Calculated properties

At the r2SCAN+rVV10 level, the etch step *RuO2F + *F → RuO2F2(g) (the Ru is an adatom, and takes F from the terrace) on (0001) surface of ruthenium carrying 4.0 F per nm² on the terrace (1.01 nm² cell) (remark: not checked against measurements; a higher saddle may lie on the way; a structure isn't fully relaxed; the path was followed in a higher electronic state) shows an activation barrier of 0.78 eV and a reverse barrier (from the adsorbed products) of 0.30 eV.
According to r²SCAN, an O atom (neighbours Zn at 2.01 Å (which has 4 O), In at 2.14 Å (5 O), In at 2.23 Å (5 O), In at 2.32 Å (6 O)) in amorphous oxide with a metal composition of In:Ga:Zn = 5:1:6 (defect-free, quenched sample 4) (remark: not checked against measurements; a learned potential made the glass) has an initial-state O 1s binding-energy shift (relative to its element's mean in the defect-free film) of -0.12 eV.
At the r2SCAN+rVV10 level, the etch step (*O)2Si(OH)2 + HF(g) → (*O)2SiF(OH) + H2O(g) (HF replacing OH, with a neighbouring group of the surface as the proton's relay) on amorphous SiO2 with 4.1 OH per nm² (at a site where one Si atom starts bonded to O at 1.60, O at 1.63, O at 1.64, O at 1.64 Å, 1.45 nm² cell) (remark: not checked against measurements; a better way to the gas may need less; one patch of a glass that a learned potential made; one site of one small amorphous model; the surface is metastable, as it has a lower form) shows a desorption energy of the gaseous product of 0.32 eV.
At the LAK level, LaRhSi3 [I4mm] (r2SCAN structure) shows a ballistic conductance per area (across the (001) plane) of 0.397 ×10¹⁵ S/m², a ballistic conductance per area (across the (100) plane) of 0.432 ×10¹⁵ S/m², a ballistic conductance per area (across the (110) plane) of 0.448 ×10¹⁵ S/m², a ballistic conductance per area (across the (101) plane) of 0.444 ×10¹⁵ S/m² and a ballistic conductance per area (across the (111) plane) of 0.448 ×10¹⁵ S/m².
At the r2SCAN+rVV10 level, the reaction HfCl4 → HfCl3* + Cl* at a full inhibitor layer of acetic acid (bound by AcOH → C2H3O2* + ½ H2; 6.8 per nm²) on clean (0001) facet of Co (1.47 nm² cell) (remark: not checked against measurements; from a constrained structure, not a true saddle; the inhibitors move aside, over an unknown barrier; the top may be a constrained point on the way into the layer) shows a transition-state energy (relative to the separated reactants) of 0.09 eV and a shift of the transition-state energy by the inhibitor (inhibited less uninhibited surface, each at its best site) of 2.16 eV.
At the r²SCAN level, a chlorine–vacancy defect pair (Cl_O–Vac_O) in hafnon (HfSiO4) (in the lowest form on its migration path) (remark: a rival form or path lies close; not checked against measurements) shows a lowest principal value of the elastic dipole (positive if it expands the crystal) (charge +3, Fermi level at the valence band top) of 4.5 eV, a middle principal value of the elastic dipole (positive if it expands the crystal) (charge +3, Fermi level at the valence band top) of 16.9 eV and a highest principal value of the elastic dipole (positive if it expands the crystal) (charge +3, Fermi level at the valence band top) of 22.7 eV.
At the HSE06 on r2SCAN geometries level, SnO2 (space group P42/mnm) with 3.12% of the Sn atoms replaced by Ce (8.6×10²⁰ cm⁻³) (periodic array of neutral dopants, at the undoped r2SCAN lattice, no spin-orbit coupling) (remark: not checked against measurements) shows a mean energy of the Ce f level in the conduction band (above the valence band edge) of 4.38 eV, a bottom of the Ce f level in the conduction band (above the valence band edge) of 4.17 eV, a top of the Ce f level in the conduction band (above the valence band edge) of 4.63 eV, a filling of the Ce f level in the conduction band of 0.0 % and a share on Ce of the Ce f level in the conduction band of 93 %.
At the ωB97X-D3(BJ) level, gaseous WF2(OH)⁺ (singlet, cation of: difluoro(hydroxo)tungsten) (remark: a ground state's spin is unsure) shows a zero-point energy of 0.466 eV, a lowest harmonic wavenumber of 126 cm-1 and a highest harmonic wavenumber of 3784 cm-1.